Simulation summary

amorphous HfO2 with 6.7 OH per nm², reaction ZrCl4 → ZrCl3* + Cl*, 1.19 nm² cell / rev-vdW-DF2//r2SCAN+rVV10 (remark: not checked against measurements; one patch of a glass that a learned potential made) / reaction energy to the adsorbed products, relative to the separated reactants -1.86 eV
SiMe3Cl adsorbed on bare monoclinic ZrO2(-111), coverage 0.75 per nm², intact / HSE06-D3//r2SCAN+rVV10 (remark: not checked against measurements; at best metastable, as a reacted form is lower in r2SCAN+rVV10) / binding energy to the surface (negative if bound) -1.00 eV
a-In-Zn-O (In:Zn = 1:3) containing an O_i defect, at a site where it rests at charge 0 as a peroxide ion, with O bonded to Zn at 2.06 Å, Zn at 2.06 Å, In at 2.40 Å, and O bonded to Zn at 1.96 Å, Zn at 2.16 Å, Zn at 2.24 Å, Fermi level at the conduction band minimum, against ½O2 / hybrid DFT (HSE06) (remark: a learned potential made the glass; not checked against measurements, and a related check on crystals missed; one site in one model; includes a lasting rearrangement of the glass) / E_form, charge state -2 -0.56 eV
copper atom replacing ruthenium at the Σ3 [1-10](111) symmetric tilt grain boundary in RuAl of CsCl type, solute at its minimum-energy site, area per solute 0.62 nm² / DFT (r2SCAN) / shortest Cu-Al distance from the solute 2.46 Å / shortest Cu-Ru distance from the solute 2.46 Å / QTAIM charge of the Cu solute -0.98 e / Cu solute Voronoi volume 13.1 Å^3
aqueous cleavage of the Sn-O bond of Sn(CH3)(OH)2-OSn(OH)2CH3 (a cluster model of a tin-oxo resist) by H2O2 (keeping its O-O bond), plus 3 explicit H2O, etchant conc. 1 M, route beginning with attachment of the incoming group to the metal / ωB97M-V/C-PCM//B3LYP-D4 (remark: this method missed its lab check; includes the metal's uptake of water; the metal may hold too few waters; forms with a further bridge, which can be much lower, were left out) / relative Gibbs energy of the post-reaction complex (25 °C, separated reactants as zero) 3.5 kJ/mol
Si in place of one Ti atom 1.3 Å below the Si-terminated C49-TiSi2(021) surface, axes a < c < b, Si relaxes off the site / r2SCAN+rVV10 on rescaled rev-vdW-DF2 geometries (remark: the same calculation in rev-vdW-DF2 missed its lab check on pure metals; the real surface would probably be partly covered by its own adatoms) / E_sub (Si replacing Ti, solid Si and Ti as references) 3.23 eV
V–Ta pair (neutral atoms, isolated), pair energy minus the sum of the isolated-atom energies, lowest state found / scalar-relativistic LDA (remark: not checked against measurements; lacks spin-orbit coupling, which matters here) / E_int at R = 1 Å 116.5 eV / E_int at R = 1.1 Å 66.83 eV / E_int at R = 1.2 Å 36.94 eV / E_int at R = 1.3 Å 18.79 eV / E_int at R = 1.4 Å 7.984 eV / E_int at R = 1.5 Å 1.717 eV
clean Mo(110) surface, C atom (in C6H6N; bonded to H and 2 C, and to Mo of the surface; C-C 1.43 to 1.45 Å, C-surface Mo 2.39 Å) of the adsorbed product of the step aniline → NHPh* + H* (aniline dissociates at a bond to H), surface coverage 0.89 nm⁻² / r2SCAN ΔSCF on r2SCAN+rVV10 geometries (remark: not checked against measurements; the product may have lower forms) / work-function-corrected C 1s binding-energy shift (φ of the adsorbate-free surface added) relative to C bonded to H and 2 C in the free aniline molecule, with bonds of 1.39 and 1.40 Å to heavy atoms -0.71 eV / initial-state part of the C 1s shift (relative to C bonded to H and 2 C in gaseous aniline, 1.39 and 1.40 Å from its heavy neighbours, after adding the adsorbate-free surface's work function) 2.13 eV / final-state (screening) part of the C 1s shift (relative to C bonded to H and 2 C in gaseous aniline, 1.39 and 1.40 Å from its heavy neighbours, after adding the adsorbate-free surface's work function) -2.84 eV